{"compound": "unsupported (101) nanosheet comprising 8 cationic layers of orthorhombic Pca21-HfO₂", "system": "polar c axis, 36 Å² surface cell with 1 H₂O adsorbed per face and 1 H⁺ moved from the P+ face to the P− face", "method": "r2SCAN+rVV10", "remark": "not checked against measurements; the bare film is only metastable; sensitive to the arrangement of H", "ionisation energy minus that of the adsorbate-free film (taken from the bulk valence band edge, mean of both sides) [eV]": -0.28}
{"compound": "t-ZrO₂ (001) slab in vacuum (P42/nmc, 4 cation layers)", "system": "indexed with a = 3.6 Å, b = 3.6 Å, c = 5.2 Å, coverage of 2 H₂O per 26 Å² on each surface", "method": "r2SCAN+rVV10", "remark": "not checked against measurements; it may have no barrier to the lower form; sensitive to the arrangement of H; only metastable", "ionisation energy minus that of the adsorbate-free film (taken from the bulk valence band edge, mean of both sides) [eV]": -2.62}
{"compound": "unsupported (101) nanosheet comprising 8 cationic layers of orthorhombic Pca21-Hf₀.₅Zr₀.₅O₂", "system": "polar c axis, layer-by-layer Hf/Zr ordering, 3 adsorbed NH₃ per face per 37 Å² surface unit cell", "method": "one-shot HSE06 on r2SCAN+rVV10 orbitals and geometries", "remark": "not checked against measurements; the bare film is only metastable; it may have no barrier to the lower form; some molecules are loosely bound and turn easily; sensitive to the arrangement of H; only metastable", "ionisation energy minus that of the adsorbate-free film (taken from the bulk valence band edge, mean of both sides) [eV]": -1.73}
{"compound": "unsupported (101) slab of rutile GeO₂ (space group P42/mnm) containing 6 cation layers", "system": "2×1 supercell, 6 H₂O adsorbed on each surface per 46 Å² cell", "method": "one-shot HSE06 on r2SCAN+rVV10 orbitals and geometries", "remark": "not checked against measurements; some molecules are loosely bound and turn easily; sensitive to the arrangement of H", "ionisation energy minus that of the adsorbate-free film (taken from the bulk valence band edge, mean of both sides) [eV]": -1.48}